First-principles data

At the HSE06 level, a defect pair of a Si-on-Al substitution and a Zr-on-Al substitution in wurtzite AlN (space group P6₃mc, #186) (most stable configuration of each charge state) (remark: not checked against measurements) shows a relaxation volume of the defect with charge 0 of 6.9 Å3, a biaxial strain coefficient of the formation energy, (001) plane, tensile strain positive, charge state q = 0 of -216 meV/%, a lowest slope of formation energy vs. tensile strain among defect orientations, uniaxial stress along [100], charge 0 of -101 meV/% and a rate of change of the formation energy with uniaxial-stress tensile strain along [100], q = 0, highest value over orientations of -59 meV/%. At the r²SCAN level, a defect pair of a Hf-on-Al substitution and an Y-on-Al substitution in α-Al₂O₃ (space group R-3c, #167) (most stable configuration of each charge state) (remark: not checked against measurements) shows a ΔV_rel (q = -1, EF = EV) of 28.7 Å3, a relaxation volume of the defect with charge -1, electron chemical potential at the CBM of 20.7 Å3, a rate of change of the formation energy with equibiaxial tensile strain in (001), charge -1, Fermi level at the top of the valence band of -807 meV/%, a rate of change of the formation energy with uniaxial-stress tensile strain along [100], q = -1, Fermi energy at the valence band edge, lowest value over orientations of -326 meV/% and an upper limit over orientations of the formation energy vs. tensile strain slope, uniaxial stress along [100], charge -1, Fermi energy at the valence band edge of -250 meV/%. At the r²SCAN level, a defect pair of a Be-on-Si substitution and a Mg-on-Si substitution in 4H-SiC (most stable configuration of each charge state) (remark: the spin is unsure; not checked against measurements) shows a ΔV_rel (q = -2, EF = EV) of 6.3 Å3, a relaxation volume of the defect with charge -2, electron chemical potential at the CBM of 5.6 Å3, a rate of change of the formation energy with equibiaxial tensile strain in (001), charge -2, Fermi level at the top of the valence band of -35 meV/%, a rate of change of the formation energy with uniaxial-stress tensile strain along [100], q = -2, Fermi energy at the valence band edge, lowest value over orientations of -74 meV/% and an upper limit over orientations of the formation energy vs. tensile strain slope, uniaxial stress along [100], charge -2, Fermi energy at the valence band edge of 84 meV/%.